{"compound": "zinc-blende GaP", "space_group": "F-43m, cubic", "system": "Cl_{P}", "method": "G0W0 from r²SCAN + r²SCAN relaxation energies", "remark": "a charge may not be stable; not converged with the cell's size; not checked against measurements", "transition level above valence band (+2/+1) [eV]": 1.64, "transition level above valence band (+1/0) [eV]": 1.58, "transition level above valence band (0/-1) [eV]": 2.40, "transition level above valence band (-1/-2) [eV]": 2.39}
{"compound": "amorphous Si3N4 with surface densities of 4.3 NH2 and 4.3 NH per nm²", "system": "reaction N-H* + SnCl4 → N-SnCl3* + HCl, 1.16 nm² cell", "method": "ωB97M-V//r²SCAN+rVV10", "remark": "r2SCAN+rVV10 missed its lab check on barriers; its edge-sharing tetrahedra may be unusually reactive; one patch of a glass that a learned potential made; the saddle may be that of another motion; the slab has a lower form", "activation barrier (from the adsorbed state) [eV]": 0.74, "transition-state energy (relative to the separated reactants) [eV]": -0.83, "largest barrier from a minimum on the path itself [eV]": 0.86}
{"compound": "SO2Cl2(ads) on clean Cu(111)", "system": "coverage 1.14 per nm², reacted: split into SO2 (on Cu) and 2 × Cl (on Cu), 2 S-Cl bonds opened", "method": "r²SCAN+rVV10", "remark": "this method missed its lab check", "reactive adsorption energy from the gas (negative if exothermic) [eV]": -4.43}
{"compound": "substitutional N at the O site in a-InGaZnO with In:Ga:Zn = 3:2:1", "system": "at an O site originally bonded to Ga at 1.87 Å, Zn at 2.04 Å, Zn at 2.09 Å, In at 2.10 Å", "method": "HSE06 (relaxed in HSE06)", "remark": "a learned potential made the glass; not checked against measurements, and a related check on crystals missed; one site in one model; includes a lasting rearrangement of the glass", "transition level below conduction band (+1/0) [eV]": 1.09, "transition level above valence band (+1/-1) [eV]": 1.46, "transition level above valence band (+1/0) [eV]": 1.51}
{"compound": "gas-phase dissociative electron attachment e⁻ + InHMeCl → InHMe⁻ + Cl", "method": "r²SCAN-D4//ωB97X-D3(BJ)", "remark": "not checked against measurements", "thermochemical threshold energy at 0 K [eV]": 3.03}
{"compound": "the reaction CH2CN(CH2)CH2* → CH2CNCH2* + CH2* on Si-terminated NiSi2(111)", "method": "harmonic transition-state theory on rev-vdW-DF2", "remark": "this method missed its lab check on barriers", "log10 of the forward rate constant in s⁻¹ (200 °C)": -3.4, "log10 of the forward rate constant in s⁻¹ (300 °C)": -0.5, "log10 of the forward rate constant in s⁻¹ (400 °C)": 1.5, "log10 of the backward rate constant in s⁻¹ (300 °C, per site at unit coverages)": 3.9}
{"compound": "fifth transition state in the aqueous cleavage of the Hf-O bond of Hf(OH)3-OHf(OH)3 (a cluster model of HfO2) by H2O2 (keeping its O-O bond)", "system": "3 further explicit waters, etchant at 1 mol/L, a path on which the metal first binds the new group; at this point: Hf-O breaks", "method": "B3LYP-D4/C-PCM", "Hf-O distance (bond to the leaving group) [Å]": 2.907, "magnitude of the imaginary frequency [cm-1]": 114}
{"compound": "gas-phase dissociation ZnMe(OCH2CF3) → Zn(OCH2CF3) + CH3", "method": "r²SCAN-D4//ωB97X-D3(BJ)", "remark": "not checked against measurements", "bond dissociation energy at 0 K [eV]": 3.02}